Calculated properties

Calculations on the (001) surface of CuTiF6 in P-1 (ending in half a plane of Cu over 3 F, from the bulk band edges) with DFT-HSE06 yield a CBM depth below vacuum of 5.86 eV.

With DFT-r2SCAN, we obtain for the (0001) trigonal CsSbP₂O₈ surface in P3̄, #147 (terminated by a half layer of Cs over O, from the bulk band edges) a CBM depth below vacuum of 1.68 eV.

Calculations on the (110) monoclinic P₂S₇ surface in P2₁/c, #14 (terminated by S (out of PS) over S, S, P (out of PS) and S, from the bulk band edges) with r²SCAN+rVV10 yield a CBM depth below vacuum of 4.26 eV.

With DFT-HSE06, we obtain for the (101̄) triclinic C₄H₇N₈NaO₃ surface in P1̄, #2 (terminated by 2 N over Na, from the bulk band edges) a CBM depth below vacuum of 2.45 eV.

With DFT-HSE06, we obtain for the (112̄0) rhombohedral NbCu₃SeS₃ surface in R3m, #160 (terminated by a half layer of Cu₂S₂ over CuNbSeS, from the bulk band edges) a CBM depth below vacuum of 2.99 eV.

Calculations on the (102) β-CuAgPO₄ surface (terminated by AgO over a half layer of O, a half layer of O, P, Cu, PO and 2 O, from the bulk band edges) with DFT-r2SCAN yield a CBM depth below vacuum of 5.73 eV.

With DFT-HSE06, we obtain for the (100) monoclinic MoTiSr₂O₆ surface in C2/m, #12 (terminated by 2 O over Sr₂TiMoO₂, from the bulk band edges) a CBM depth below vacuum of 4.21 eV.

With r²SCAN+rVV10, we obtain for the (001) triclinic UTe₄Br₅ surface in P1̄, #2 (terminated by Br over Br and Br, from the bulk band edges) a CBM depth below vacuum of 5.16 eV.

With DFT-HSE06, we obtain for the (001) monoclinic Co₂Na₇RbO₆ surface in C2/m, #12 (terminated by a half layer of Rb over NaO, from the bulk band edges) a CBM depth below vacuum of 0.16 eV.

With r²SCAN+rVV10, we obtain for the (101) tetragonal In₂CuAgTe₄ surface in I4̄, #82 (terminated by Te over In and Te, from the bulk band edges) a CBM depth below vacuum of 4.58 eV.

Calculations on the (110) orthorhombic Ga₂SrB₂O₇ surface in Cmcm, #63 (terminated by O over GaO₂, from the bulk band edges) with DFT-r2SCAN yield a CBM depth below vacuum of 2.19 eV.

With DFT-HSE06, we obtain for the (001) monoclinic YLaS₃ surface in P2₁/m, #11 (terminated by S over Y, from the bulk band edges) a CBM depth below vacuum of 4.04 eV.

Calculations on the (010) monoclinic Ge₂SiS₄ surface in P2₁/c, #14 (terminated by S over 2 S, from the bulk band edges) with DFT-HSE06 yield a CBM depth below vacuum of 3.41 eV.

Calculations on the (101̄1) rosiaite-type MnSb₂O₆ surface (terminated by O over O and Sb, from the bulk band edges) with r²SCAN+U yield a CBM depth below vacuum of 5.20 eV.

Calculations on the (001) monoclinic BiAsN surface in Cm, #8 (terminated by Bi over As, from the bulk band edges) with r²SCAN+rVV10 yield a CBM depth below vacuum of 3.34 eV.

Calculations on the (102) surface of Cu2BeSiS4 in I-42m (ending in Cu2BeSiS4 over Cu2BeSiS4, from the bulk band edges) with DFT-HSE06 yield a CBM depth below vacuum of 3.40 eV.